Calculated properties

Compound & System & Method & Remark & Segregation energy ΔE_seg from a bulk Cu substitutional site (negative if bound) [eV] \\
\hline
Pd at the Σ17(410)[001] STGB in fcc Cu & substituting on the most open Cu site, one solute atom per 0.79 nm² & DFT (r2SCAN) & this method missed its lab check & -0.51 \\